Relaxed structures from a DFT study of O at the coincidence interface of Mo(110) with two sheets of graphene

They can include metastable forms and reference structures, such as a clean host or a free molecule. Learned potentials proposed many of the starting structures, and made any amorphous part.

A slab (C88Mo96), relaxed in r2SCAN+rVV10 with the first 60 atoms held:
184
Lattice="1.8149 10.2666 0 -9.9819 5.1333 0 0 0 30.06" pbc="T T F"
C -5.473 10.73 9.573
C -4.086 11.024 9.614
C -4.894 8.398 9.722
C -5.863 9.403 9.737
C -6.438 11.729 9.739
C -3.52 8.694 9.757
C -3.122 10.023 9.778
C -3.699 12.345 9.825
C -6.036 13.057 9.795
C -4.665 13.352 9.801
C -5.284 7.086 10
C -2.564 7.698 10.038
C -6.088 4.4 10.061
C -4.325 6.07 10.112
C -2.96 6.374 10.145
C -7.204 9.109 10.107
C -1.772 10.313 10.148
C -7.791 11.437 10.077
C -6.99 14.052 10.092
C -4.173 2.376 10.19
C -4.732 4.732 10.185
C -8.411 5.111 10.191
C -7.046 5.419 10.156
C -6.639 6.76 10.165
C 1.209 7.289 10.248
C -1.184 7.99 10.241
C -8.188 10.099 10.226
C -3.769 3.719 10.337
C -2.386 4.034 10.342
C 0.403 4.657 10.347
C -1.989 5.363 10.343
C -0.193 6.996 10.321
C -8.987 7.451 10.337
C -7.604 7.77 10.289
C -0.783 9.33 10.274
C -1.373 11.651 10.318
C -8.371 13.76 10.276
C -1.795 1.696 10.385
C 0.005 3.324 10.447
C -0.593 5.658 10.414
C -9.383 6.122 10.379
C 0.618 9.624 10.358
C -0.797 0.695 10.466
C -1.396 3.029 10.454
Mo -7.962 4.524 12.526
Mo -5.227 4.489 12.514
Mo -3.43 7.044 12.519
Mo -6.158 7.075 12.505
Mo -7.042 9.609 12.515
Mo -7.939 12.18 12.54
Mo -2.529 12.222 12.537
Mo -1.604 1.899 12.626
Mo -2.489 4.467 12.597
Mo 0.206 4.518 12.61
Mo -8.897 7.095 12.6
Mo -0.707 7.073 12.592
Mo -4.327 9.641 12.594
Mo -1.64 9.649 12.56
Mo 1.114 9.608 12.603
Mo -5.235 12.199 12.588
C -4.594 9.413 6.519
C -4.189 10.744 6.481
C -6.546 11.443 6.527
C -5.17 11.752 6.493
C -3.615 8.408 6.608
C -2.241 8.715 6.627
C -5.968 9.108 6.605
C -1.838 10.045 6.634
C -6.948 10.114 6.608
C -2.816 11.052 6.58
C -7.523 12.45 6.61
C -4.769 13.079 6.61
C -5.212 3.116 6.723
C 1.087 7.009 6.696
C -4.015 7.084 6.746
C -1.264 7.71 6.722
C 0.109 8.016 6.713
C -2.417 12.376 6.72
C -7.121 13.778 6.686
C -5.747 14.083 6.706
C -4.812 4.441 6.847
C -7.162 5.141 6.837
C -5.789 5.449 6.847
C 0.687 5.683 6.797
C -1.665 6.384 6.834
C -5.387 6.779 6.797
C -6.366 7.785 6.764
C 0.511 9.345 6.752
C -8.314 9.81 6.784
C -0.469 10.351 6.764
C -8.098 14.782 6.798
C -1.884 1.409 6.895
C -2.865 2.414 6.887
C -3.441 4.75 6.918
C -0.685 5.379 6.907
C -9.512 5.841 6.922
C -8.138 6.148 6.917
C -3.038 6.079 6.854
C -7.735 7.479 6.894
C -8.714 8.486 6.922
C -0.51 1.714 6.983
C -0.106 3.045 7.01
C -2.463 3.743 6.97
C -1.087 4.051 6.998
Mo -6.164 3.215 14.707
Mo -3.447 3.212 14.74
Mo -7.05 5.778 14.7
Mo -4.333 5.789 14.698
Mo -2.513 8.336 14.732
Mo 0.204 8.344 14.741
Mo -7.935 8.355 14.732
Mo -5.223 8.352 14.701
Mo -8.848 10.924 14.735
Mo -6.142 10.928 14.714
Mo -3.435 10.903 14.724
Mo -0.723 10.903 14.747
Mo -7.059 13.487 14.734
Mo -0.7 3.216 14.78
Mo -9.772 5.779 14.768
Mo -1.61 5.782 14.76
Mo -1.616 1.932 16.972
Mo -7.955 4.494 16.957
Mo -5.245 4.502 16.955
Mo -2.526 4.503 16.963
Mo 0.214 4.497 16.969
Mo -8.858 7.061 16.963
Mo -6.141 7.062 16.954
Mo -3.43 7.068 16.955
Mo -0.697 7.06 16.969
Mo -7.047 9.631 16.96
Mo -4.334 9.631 16.953
Mo -1.614 9.628 16.966
Mo 1.11 9.633 16.971
Mo -7.957 12.2 16.964
Mo -5.237 12.197 16.955
Mo -2.524 12.2 16.964
Mo -6.148 3.217 19.192
Mo -3.428 3.215 19.193
Mo -0.701 3.214 19.19
Mo -9.775 5.781 19.191
Mo -7.053 5.782 19.192
Mo -4.332 5.781 19.191
Mo -1.61 5.781 19.19
Mo -7.957 8.347 19.192
Mo -5.237 8.346 19.191
Mo -2.519 8.348 19.189
Mo 0.206 8.347 19.196
Mo -8.865 10.914 19.196
Mo -6.144 10.914 19.19
Mo -3.427 10.915 19.191
Mo -0.706 10.915 19.198
Mo -7.052 13.48 19.19
Mo -1.609 1.931 21.426
Mo -7.961 4.499 21.426
Mo -5.24 4.498 21.425
Mo -2.517 4.497 21.426
Mo 0.206 4.499 21.426
Mo -8.868 7.065 21.426
Mo -6.145 7.064 21.425
Mo -3.424 7.063 21.425
Mo -0.702 7.066 21.428
Mo -7.052 9.628 21.426
Mo -4.331 9.631 21.424
Mo -1.61 9.632 21.427
Mo 1.114 9.63 21.428
Mo -7.96 12.197 21.427
Mo -5.24 12.198 21.425
Mo -2.518 12.2 21.426
Mo -6.147 3.215 23.556
Mo -3.425 3.216 23.554
Mo -0.702 3.214 23.554
Mo -9.776 5.782 23.555
Mo -7.054 5.78 23.556
Mo -4.33 5.782 23.555
Mo -1.609 5.781 23.555
Mo -7.961 8.346 23.553
Mo -5.238 8.347 23.556
Mo -2.518 8.349 23.555
Mo 0.205 8.348 23.555
Mo -8.868 10.914 23.553
Mo -6.144 10.914 23.555
Mo -3.426 10.916 23.554
Mo -0.702 10.916 23.553
Mo -7.052 13.479 23.555

A slab (C88Mo96O), relaxed in r2SCAN+rVV10 with the first 60 atoms held:
185
Lattice="1.8149 10.2666 0 -9.9819 5.1333 0 0 0 30.06" pbc="T T F"
C -5.473 10.73 9.573
C -4.086 11.024 9.614
C -4.894 8.398 9.722
C -5.863 9.403 9.737
C -6.438 11.729 9.739
C -3.52 8.694 9.757
C -3.122 10.023 9.778
C -3.699 12.345 9.825
C -6.036 13.057 9.795
C -4.665 13.352 9.801
C -5.284 7.086 10
C -2.564 7.698 10.038
C -6.088 4.4 10.061
C -4.325 6.07 10.112
C -2.96 6.374 10.145
C -7.204 9.109 10.107
C -1.772 10.313 10.148
C -7.791 11.437 10.077
C -6.99 14.052 10.092
C -4.173 2.376 10.19
C -4.732 4.732 10.185
C -8.411 5.111 10.191
C -7.046 5.419 10.156
C -6.639 6.76 10.165
C 1.209 7.289 10.248
C -1.184 7.99 10.241
C -8.188 10.099 10.226
C -3.769 3.719 10.337
C -2.386 4.034 10.342
C 0.403 4.657 10.347
C -1.989 5.363 10.343
C -0.193 6.996 10.321
C -8.987 7.451 10.337
C -7.604 7.77 10.289
C -0.783 9.33 10.274
C -1.373 11.651 10.318
C -8.371 13.76 10.276
C -1.795 1.696 10.385
C 0.005 3.324 10.447
C -0.593 5.658 10.414
C -9.383 6.122 10.379
C 0.618 9.624 10.358
C -0.797 0.695 10.466
C -1.396 3.029 10.454
Mo -7.962 4.524 12.526
Mo -5.227 4.489 12.514
Mo -3.43 7.044 12.519
Mo -6.158 7.075 12.505
Mo -7.042 9.609 12.515
Mo -7.939 12.18 12.54
Mo -2.529 12.222 12.537
Mo -1.604 1.899 12.626
Mo -2.489 4.467 12.597
Mo 0.206 4.518 12.61
Mo -8.897 7.095 12.6
Mo -0.707 7.073 12.592
Mo -4.327 9.641 12.594
Mo -1.64 9.649 12.56
Mo 1.114 9.608 12.603
Mo -5.235 12.199 12.588
O -5.205 11.384 4.916
C -5.419 10.637 6.135
C -4.982 12.062 6.175
C -4.403 9.639 6.407
C -3.045 9.97 6.461
C -6.809 10.355 6.467
C -2.639 11.318 6.537
C -7.759 11.368 6.53
C -3.592 12.331 6.509
C -7.351 12.717 6.529
C -5.995 13.046 6.503
C -4.815 8.343 6.641
C -2.069 8.97 6.618
C 0.859 5.936 6.748
C -2.469 7.644 6.739
C 0.279 8.273 6.713
C -7.179 9.05 6.733
C -0.696 9.28 6.706
C -8.328 13.714 6.708
C -5.037 3.366 6.79
C -7.4 4.071 6.763
C -6.019 4.38 6.835
C -0.121 6.942 6.759
C -3.84 7.337 6.786
C -6.196 8.037 6.761
C -0.297 10.607 6.818
C -1.279 11.613 6.793
C 0.46 4.616 6.933
C -8.373 5.078 6.919
C -5.618 5.7 6.922
C -4.242 6.014 6.93
C -1.49 6.638 6.85
C -6.594 6.722 6.918
C -8.543 8.744 6.944
C -7.93 15.037 6.873
C -0.744 0.643 6.958
C -2.695 2.667 6.978
C -3.671 3.675 6.97
C -3.268 5.007 7.01
C -1.893 5.315 6.998
C -7.968 6.407 7
C -0.339 1.97 7.071
C -1.319 2.977 7.082
C -0.914 4.309 7.051
C -8.945 7.414 7.051
Mo -6.164 3.215 14.708
Mo -3.447 3.212 14.74
Mo -7.05 5.778 14.701
Mo -4.333 5.789 14.698
Mo -2.513 8.336 14.733
Mo 0.204 8.344 14.741
Mo -7.935 8.355 14.732
Mo -5.223 8.352 14.702
Mo -8.848 10.924 14.735
Mo -6.142 10.929 14.714
Mo -3.435 10.903 14.725
Mo -0.723 10.903 14.748
Mo -7.059 13.487 14.734
Mo -0.7 3.216 14.78
Mo -9.772 5.779 14.768
Mo -1.61 5.782 14.761
Mo -1.616 1.932 16.973
Mo -7.956 4.495 16.957
Mo -5.245 4.502 16.956
Mo -2.526 4.503 16.963
Mo 0.214 4.498 16.97
Mo -8.859 7.061 16.963
Mo -6.141 7.063 16.954
Mo -3.431 7.068 16.956
Mo -0.698 7.061 16.969
Mo -7.047 9.631 16.96
Mo -4.335 9.632 16.953
Mo -1.614 9.628 16.967
Mo 1.109 9.633 16.971
Mo -7.957 12.2 16.965
Mo -5.238 12.198 16.955
Mo -2.525 12.2 16.964
Mo -6.149 3.218 19.192
Mo -3.429 3.216 19.193
Mo -0.702 3.215 19.19
Mo -9.775 5.781 19.191
Mo -7.053 5.782 19.192
Mo -4.333 5.782 19.192
Mo -1.611 5.781 19.191
Mo -7.957 8.348 19.193
Mo -5.238 8.346 19.191
Mo -2.519 8.349 19.19
Mo 0.205 8.348 19.197
Mo -8.866 10.914 19.197
Mo -6.144 10.914 19.191
Mo -3.428 10.916 19.191
Mo -0.706 10.915 19.198
Mo -7.052 13.481 19.19
Mo -1.61 1.931 21.426
Mo -7.961 4.5 21.427
Mo -5.24 4.498 21.426
Mo -2.517 4.497 21.427
Mo 0.205 4.499 21.426
Mo -8.869 7.066 21.427
Mo -6.145 7.065 21.426
Mo -3.425 7.063 21.426
Mo -0.703 7.066 21.428
Mo -7.053 9.629 21.426
Mo -4.331 9.631 21.425
Mo -1.61 9.633 21.428
Mo 1.113 9.631 21.428
Mo -7.961 12.197 21.428
Mo -5.24 12.199 21.425
Mo -2.519 12.2 21.427
Mo -6.148 3.216 23.557
Mo -3.425 3.216 23.555
Mo -0.702 3.215 23.556
Mo -9.777 5.782 23.555
Mo -7.055 5.78 23.556
Mo -4.331 5.783 23.556
Mo -1.61 5.781 23.555
Mo -7.961 8.347 23.554
Mo -5.238 8.348 23.556
Mo -2.519 8.349 23.556
Mo 0.205 8.348 23.555
Mo -8.868 10.914 23.554
Mo -6.145 10.914 23.555
Mo -3.426 10.916 23.555
Mo -0.703 10.916 23.555
Mo -7.053 13.48 23.556

A slab (C88Mo96O), relaxed in r2SCAN+rVV10 with the first 60 atoms held:
185
Lattice="1.8149 10.2666 0 -9.9819 5.1333 0 0 0 30.06" pbc="T T F"
C -5.473 10.73 9.573
C -4.086 11.024 9.614
C -4.894 8.398 9.722
C -5.863 9.403 9.737
C -6.438 11.729 9.739
C -3.52 8.694 9.757
C -3.122 10.023 9.778
C -3.699 12.345 9.825
C -6.036 13.057 9.795
C -4.665 13.352 9.801
C -5.284 7.086 10
C -2.564 7.698 10.038
C -6.088 4.4 10.061
C -4.325 6.07 10.112
C -2.96 6.374 10.145
C -7.204 9.109 10.107
C -1.772 10.313 10.148
C -7.791 11.437 10.077
C -6.99 14.052 10.092
C -4.173 2.376 10.19
C -4.732 4.732 10.185
C -8.411 5.111 10.191
C -7.046 5.419 10.156
C -6.639 6.76 10.165
C 1.209 7.289 10.248
C -1.184 7.99 10.241
C -8.188 10.099 10.226
C -3.769 3.719 10.337
C -2.386 4.034 10.342
C 0.403 4.657 10.347
C -1.989 5.363 10.343
C -0.193 6.996 10.321
C -8.987 7.451 10.337
C -7.604 7.77 10.289
C -0.783 9.33 10.274
C -1.373 11.651 10.318
C -8.371 13.76 10.276
C -1.795 1.696 10.385
C 0.005 3.324 10.447
C -0.593 5.658 10.414
C -9.383 6.122 10.379
C 0.618 9.624 10.358
C -0.797 0.695 10.466
C -1.396 3.029 10.454
Mo -7.962 4.524 12.526
Mo -5.227 4.489 12.514
Mo -3.43 7.044 12.519
Mo -6.158 7.075 12.505
Mo -7.042 9.609 12.515
Mo -7.939 12.18 12.54
Mo -2.529 12.222 12.537
Mo -1.604 1.899 12.626
Mo -2.489 4.467 12.597
Mo 0.206 4.518 12.61
Mo -8.897 7.095 12.6
Mo -0.707 7.073 12.592
Mo -4.327 9.641 12.594
Mo -1.64 9.649 12.56
Mo 1.114 9.608 12.603
Mo -5.235 12.199 12.588
O -6.015 10.843 4.932
C -5.227 11.014 6.129
C -6.704 10.679 6.193
C -4.255 9.974 6.39
C -4.683 8.668 6.505
C -7.656 11.719 6.512
C -4.849 12.358 6.468
C -6.075 8.362 6.601
C -7.063 9.34 6.558
C -2.905 10.297 6.572
C -7.229 13.025 6.589
C -5.835 13.333 6.592
C 0.982 6.264 6.723
C -3.712 7.661 6.688
C -2.34 7.966 6.715
C -1.932 9.293 6.688
C -2.508 11.63 6.699
C -3.497 12.638 6.692
C -7.26 4.388 6.818
C -6.463 7.041 6.832
C -1.364 6.96 6.827
C 0.006 7.269 6.785
C 0.414 8.595 6.792
C -8.407 9.058 6.837
C -0.564 9.603 6.811
C -8.195 14.032 6.788
C -2.968 1.666 6.914
C -4.912 3.694 6.886
C -5.889 4.701 6.885
C 0.585 4.932 6.851
C -9.61 5.088 6.939
C -8.234 5.393 6.938
C -1.763 5.637 6.947
C -5.487 6.034 6.882
C -4.113 6.34 6.855
C -0.166 10.925 6.932
C -0.606 0.96 7.031
C -2.561 2.994 7.039
C -3.542 4.001 7.001
C -0.777 4.63 6.998
C -3.138 5.334 6.971
C -7.831 6.726 6.96
C -8.809 7.733 7.007
C -0.202 2.293 7.087
C -1.186 3.298 7.086
Mo -6.163 3.215 14.708
Mo -3.447 3.212 14.74
Mo -7.05 5.778 14.701
Mo -4.333 5.789 14.698
Mo -2.513 8.336 14.733
Mo 0.204 8.344 14.741
Mo -7.935 8.355 14.733
Mo -5.224 8.352 14.702
Mo -8.848 10.924 14.735
Mo -6.142 10.928 14.715
Mo -3.435 10.903 14.725
Mo -0.723 10.903 14.748
Mo -7.059 13.487 14.734
Mo -0.7 3.216 14.78
Mo -9.772 5.779 14.768
Mo -1.61 5.783 14.761
Mo -1.616 1.932 16.973
Mo -7.956 4.494 16.957
Mo -5.245 4.502 16.956
Mo -2.526 4.503 16.963
Mo 0.214 4.498 16.97
Mo -8.859 7.061 16.963
Mo -6.141 7.063 16.954
Mo -3.431 7.068 16.956
Mo -0.698 7.061 16.97
Mo -7.048 9.631 16.961
Mo -4.335 9.632 16.953
Mo -1.614 9.628 16.967
Mo 1.109 9.633 16.971
Mo -7.958 12.2 16.965
Mo -5.238 12.197 16.955
Mo -2.525 12.2 16.964
Mo -6.149 3.218 19.192
Mo -3.429 3.216 19.194
Mo -0.702 3.215 19.19
Mo -9.775 5.781 19.191
Mo -7.053 5.782 19.192
Mo -4.333 5.782 19.192
Mo -1.611 5.781 19.191
Mo -7.957 8.348 19.193
Mo -5.238 8.346 19.191
Mo -2.52 8.349 19.19
Mo 0.205 8.348 19.197
Mo -8.866 10.914 19.197
Mo -6.144 10.914 19.191
Mo -3.428 10.916 19.192
Mo -0.706 10.915 19.198
Mo -7.053 13.481 19.19
Mo -1.61 1.931 21.426
Mo -7.961 4.5 21.427
Mo -5.241 4.498 21.426
Mo -2.518 4.497 21.427
Mo 0.205 4.499 21.426
Mo -8.869 7.066 21.427
Mo -6.146 7.065 21.426
Mo -3.425 7.063 21.426
Mo -0.703 7.066 21.428
Mo -7.053 9.629 21.426
Mo -4.331 9.631 21.425
Mo -1.61 9.632 21.428
Mo 1.113 9.63 21.428
Mo -7.961 12.197 21.428
Mo -5.24 12.199 21.425
Mo -2.519 12.2 21.427
Mo -6.148 3.216 23.557
Mo -3.425 3.216 23.555
Mo -0.702 3.215 23.556
Mo -9.777 5.782 23.555
Mo -7.055 5.78 23.556
Mo -4.331 5.783 23.556
Mo -1.61 5.781 23.555
Mo -7.961 8.347 23.554
Mo -5.239 8.348 23.556
Mo -2.519 8.349 23.556
Mo 0.205 8.348 23.555
Mo -8.869 10.914 23.554
Mo -6.145 10.914 23.555
Mo -3.426 10.916 23.555
Mo -0.703 10.916 23.555
Mo -7.053 13.48 23.556

A slab (C88Mo96), relaxed in r2SCAN+rVV10 with the first 60 atoms held:
184
Lattice="1.8149 10.2666 0 -9.9819 5.1333 0 0 0 30.06" pbc="T T F"
C -5.473 10.73 9.573
C -4.086 11.024 9.614
C -4.894 8.398 9.722
C -5.863 9.403 9.737
C -6.438 11.729 9.739
C -3.52 8.694 9.757
C -3.122 10.023 9.778
C -3.699 12.345 9.825
C -6.036 13.057 9.795
C -4.665 13.352 9.801
C -5.284 7.086 10
C -2.564 7.698 10.038
C -6.088 4.4 10.061
C -4.325 6.07 10.112
C -2.96 6.374 10.145
C -7.204 9.109 10.107
C -1.772 10.313 10.148
C -7.791 11.437 10.077
C -6.99 14.052 10.092
C -4.173 2.376 10.19
C -4.732 4.732 10.185
C -8.411 5.111 10.191
C -7.046 5.419 10.156
C -6.639 6.76 10.165
C 1.209 7.289 10.248
C -1.184 7.99 10.241
C -8.188 10.099 10.226
C -3.769 3.719 10.337
C -2.386 4.034 10.342
C 0.403 4.657 10.347
C -1.989 5.363 10.343
C -0.193 6.996 10.321
C -8.987 7.451 10.337
C -7.604 7.77 10.289
C -0.783 9.33 10.274
C -1.373 11.651 10.318
C -8.371 13.76 10.276
C -1.795 1.696 10.385
C 0.005 3.324 10.447
C -0.593 5.658 10.414
C -9.383 6.122 10.379
C 0.618 9.624 10.358
C -0.797 0.695 10.466
C -1.396 3.029 10.454
Mo -7.962 4.524 12.526
Mo -5.227 4.489 12.514
Mo -3.43 7.044 12.519
Mo -6.158 7.075 12.505
Mo -7.042 9.609 12.515
Mo -7.939 12.18 12.54
Mo -2.529 12.222 12.537
Mo -1.604 1.899 12.626
Mo -2.489 4.467 12.597
Mo 0.206 4.518 12.61
Mo -8.897 7.095 12.6
Mo -0.707 7.073 12.592
Mo -4.327 9.641 12.594
Mo -1.64 9.649 12.56
Mo 1.114 9.608 12.603
Mo -5.235 12.199 12.588
C -4.04 9.279 6.525
C -5.02 10.286 6.481
C -4.616 11.617 6.509
C -4.442 7.952 6.628
C -2.666 9.587 6.584
C -6.395 9.978 6.556
C -2.264 10.916 6.649
C -7.374 10.985 6.604
C -3.244 11.923 6.616
C -6.971 12.315 6.593
C -5.597 12.622 6.57
C -7.011 3.681 6.698
C -3.464 6.949 6.738
C -2.091 7.253 6.738
C -5.815 7.648 6.704
C 0.661 7.881 6.728
C -1.689 8.581 6.672
C -6.794 8.653 6.689
C -0.317 8.888 6.738
C -8.742 10.679 6.748
C -7.947 13.32 6.701
C -4.66 2.98 6.76
C -5.639 3.986 6.766
C -7.988 4.684 6.803
C -5.238 5.314 6.824
C -3.865 5.622 6.843
C -1.113 6.249 6.829
C -6.214 6.322 6.811
C 0.26 6.552 6.765
C -8.162 8.349 6.849
C 0.083 10.215 6.821
C -0.897 11.22 6.813
C -7.546 14.646 6.802
C -0.358 0.251 6.894
C -2.312 2.28 6.93
C -3.291 3.286 6.898
C -2.889 4.616 6.924
C -1.514 4.922 6.933
C -7.586 6.013 6.869
C -8.563 7.02 6.928
C -9.142 9.354 6.871
C 0.044 1.579 6.974
C -0.937 2.586 6.999
C -0.533 3.916 6.972
Mo -6.163 3.215 14.708
Mo -3.447 3.212 14.74
Mo -7.05 5.778 14.701
Mo -4.333 5.79 14.697
Mo -2.513 8.336 14.732
Mo 0.204 8.344 14.741
Mo -7.935 8.356 14.732
Mo -5.224 8.353 14.702
Mo -8.848 10.924 14.735
Mo -6.142 10.929 14.714
Mo -3.435 10.903 14.724
Mo -0.723 10.904 14.747
Mo -7.059 13.488 14.734
Mo -0.7 3.216 14.78
Mo -9.771 5.78 14.768
Mo -1.61 5.783 14.76
Mo -1.616 1.933 16.972
Mo -7.955 4.495 16.957
Mo -5.245 4.503 16.955
Mo -2.526 4.504 16.963
Mo 0.214 4.498 16.97
Mo -8.858 7.062 16.963
Mo -6.141 7.063 16.954
Mo -3.43 7.069 16.955
Mo -0.698 7.062 16.969
Mo -7.047 9.631 16.96
Mo -4.334 9.632 16.953
Mo -1.614 9.629 16.967
Mo 1.109 9.634 16.971
Mo -7.957 12.201 16.964
Mo -5.238 12.198 16.955
Mo -2.524 12.201 16.964
Mo -6.148 3.219 19.192
Mo -3.428 3.217 19.193
Mo -0.701 3.216 19.19
Mo -9.775 5.782 19.191
Mo -7.053 5.783 19.192
Mo -4.332 5.783 19.191
Mo -1.61 5.782 19.19
Mo -7.957 8.349 19.193
Mo -5.237 8.347 19.191
Mo -2.519 8.35 19.189
Mo 0.206 8.349 19.197
Mo -8.865 10.915 19.197
Mo -6.143 10.915 19.19
Mo -3.428 10.917 19.191
Mo -0.705 10.916 19.198
Mo -7.052 13.482 19.19
Mo -1.609 1.932 21.426
Mo -7.961 4.501 21.426
Mo -5.24 4.499 21.426
Mo -2.517 4.498 21.427
Mo 0.206 4.5 21.426
Mo -8.868 7.067 21.427
Mo -6.145 7.066 21.425
Mo -3.424 7.064 21.426
Mo -0.702 7.067 21.428
Mo -7.052 9.631 21.426
Mo -4.331 9.632 21.425
Mo -1.61 9.634 21.427
Mo 1.114 9.632 21.428
Mo -7.96 12.198 21.427
Mo -5.24 12.2 21.425
Mo -2.518 12.201 21.426
Mo -6.147 3.217 23.557
Mo -3.424 3.217 23.554
Mo -0.701 3.216 23.555
Mo -9.776 5.783 23.555
Mo -7.054 5.781 23.556
Mo -4.33 5.784 23.556
Mo -1.609 5.783 23.555
Mo -7.96 8.348 23.554
Mo -5.238 8.349 23.556
Mo 0.206 8.35 23.555
Mo -2.518 8.351 23.556
Mo -8.868 10.915 23.554
Mo -6.144 10.916 23.555
Mo -3.425 10.917 23.555
Mo -0.702 10.917 23.554
Mo -7.052 13.482 23.556

A slab (C88Mo96O), relaxed in r2SCAN+rVV10 with the first 60 atoms held:
185
Lattice="1.8149 10.2666 0 -9.9819 5.1333 0 0 0 30.06" pbc="T T F"
C -5.473 10.73 9.573
C -4.086 11.024 9.614
C -4.894 8.398 9.722
C -5.863 9.403 9.737
C -6.438 11.729 9.739
C -3.52 8.694 9.757
C -3.122 10.023 9.778
C -3.699 12.345 9.825
C -6.036 13.057 9.795
C -4.665 13.352 9.801
C -5.284 7.086 10
C -2.564 7.698 10.038
C -6.088 4.4 10.061
C -4.325 6.07 10.112
C -2.96 6.374 10.145
C -7.204 9.109 10.107
C -1.772 10.313 10.148
C -7.791 11.437 10.077
C -6.99 14.052 10.092
C -4.173 2.376 10.19
C -4.732 4.732 10.185
C -8.411 5.111 10.191
C -7.046 5.419 10.156
C -6.639 6.76 10.165
C 1.209 7.289 10.248
C -1.184 7.99 10.241
C -8.188 10.099 10.226
C -3.769 3.719 10.337
C -2.386 4.034 10.342
C 0.403 4.657 10.347
C -1.989 5.363 10.343
C -0.193 6.996 10.321
C -8.987 7.451 10.337
C -7.604 7.77 10.289
C -0.783 9.33 10.274
C -1.373 11.651 10.318
C -8.371 13.76 10.276
C -1.795 1.696 10.385
C 0.005 3.324 10.447
C -0.593 5.658 10.414
C -9.383 6.122 10.379
C 0.618 9.624 10.358
C -0.797 0.695 10.466
C -1.396 3.029 10.454
Mo -7.962 4.524 12.526
Mo -5.227 4.489 12.514
Mo -3.43 7.044 12.519
Mo -6.158 7.075 12.505
Mo -7.042 9.609 12.515
Mo -7.939 12.18 12.54
Mo -2.529 12.222 12.537
Mo -1.604 1.899 12.626
Mo -2.489 4.467 12.597
Mo 0.206 4.518 12.61
Mo -8.897 7.095 12.6
Mo -0.707 7.073 12.592
Mo -4.327 9.641 12.594
Mo -1.64 9.649 12.56
Mo 1.114 9.608 12.603
Mo -5.235 12.199 12.588
O -2.879 10.755 4.942
C -3.179 9.999 6.136
C -2.744 11.424 6.22
C -4.586 9.714 6.368
C -5.539 10.73 6.386
C -5.129 12.08 6.422
C -2.181 9.002 6.474
C -3.771 12.408 6.482
C -4.96 8.409 6.625
C -0.828 9.334 6.557
C -6.908 10.429 6.585
C -0.423 10.679 6.647
C -1.376 11.691 6.63
C -7.484 12.769 6.616
C -6.109 13.077 6.585
C -3.977 7.399 6.744
C -2.595 7.707 6.702
C 0.149 8.332 6.678
C 1.524 8.64 6.693
C -7.886 11.436 6.65
C -5.18 3.43 6.77
C -7.525 4.132 6.765
C 0.732 5.999 6.823
C -0.25 7.006 6.794
C -6.329 8.103 6.791
C -7.305 9.109 6.772
C -8.059 15.102 6.803
C -0.872 0.707 6.851
C -2.821 2.726 6.912
C -3.804 3.74 6.919
C -6.156 4.44 6.853
C -8.503 5.138 6.872
C -5.752 5.769 6.928
C -4.377 6.085 6.913
C -1.621 6.701 6.873
C -6.727 6.777 6.926
C -0.471 2.03 7.013
C 0.33 4.676 6.977
C -3.401 5.063 6.993
C -2.024 5.377 7.017
C -8.1 6.466 6.971
C -9.075 7.474 7.024
C -8.673 8.803 6.959
C -1.449 3.036 7.056
C -1.045 4.37 7.071
Mo -6.164 3.214 14.708
Mo -3.447 3.212 14.74
Mo -7.05 5.778 14.701
Mo -4.333 5.789 14.698
Mo -2.513 8.336 14.733
Mo 0.204 8.344 14.741
Mo -7.935 8.355 14.732
Mo -5.223 8.353 14.702
Mo -8.848 10.924 14.735
Mo -6.142 10.929 14.714
Mo -3.435 10.903 14.725
Mo -0.723 10.904 14.747
Mo -7.059 13.487 14.734
Mo -0.7 3.216 14.78
Mo -9.772 5.779 14.768
Mo -1.61 5.782 14.761
Mo -1.616 1.932 16.973
Mo -7.956 4.495 16.957
Mo -5.245 4.502 16.956
Mo -2.526 4.503 16.963
Mo 0.214 4.498 16.97
Mo -8.859 7.061 16.963
Mo -6.141 7.063 16.954
Mo -3.431 7.068 16.956
Mo -0.698 7.061 16.969
Mo -7.047 9.631 16.96
Mo -4.335 9.632 16.953
Mo -1.614 9.628 16.967
Mo 1.109 9.633 16.971
Mo -7.957 12.2 16.965
Mo -5.238 12.198 16.955
Mo -2.525 12.2 16.964
Mo -6.149 3.218 19.192
Mo -3.429 3.216 19.193
Mo -0.702 3.215 19.19
Mo -9.775 5.781 19.191
Mo -7.053 5.782 19.192
Mo -4.333 5.782 19.192
Mo -1.611 5.781 19.19
Mo -7.957 8.348 19.193
Mo -5.238 8.347 19.191
Mo -2.519 8.349 19.19
Mo 0.205 8.348 19.197
Mo -8.866 10.914 19.197
Mo -6.144 10.914 19.191
Mo -3.428 10.916 19.191
Mo -0.706 10.916 19.198
Mo -7.052 13.481 19.19
Mo -1.61 1.931 21.426
Mo -7.961 4.5 21.427
Mo -5.24 4.498 21.426
Mo -2.517 4.497 21.427
Mo 0.205 4.499 21.426
Mo -8.869 7.066 21.427
Mo -6.146 7.065 21.426
Mo -3.425 7.063 21.426
Mo -0.703 7.066 21.428
Mo -7.053 9.629 21.426
Mo -4.331 9.631 21.425
Mo -1.61 9.633 21.428
Mo 1.114 9.631 21.428
Mo -7.961 12.197 21.428
Mo -5.24 12.199 21.425
Mo -2.519 12.2 21.427
Mo -6.148 3.216 23.557
Mo -3.425 3.216 23.555
Mo -0.702 3.215 23.556
Mo -9.777 5.782 23.555
Mo -7.055 5.78 23.556
Mo -4.331 5.783 23.556
Mo -1.61 5.781 23.555
Mo -7.961 8.347 23.554
Mo -5.238 8.348 23.556
Mo -2.519 8.35 23.556
Mo 0.205 8.348 23.555
Mo -8.868 10.914 23.554
Mo -6.145 10.914 23.555
Mo -3.426 10.916 23.555
Mo -0.703 10.916 23.554
Mo -7.053 13.481 23.556
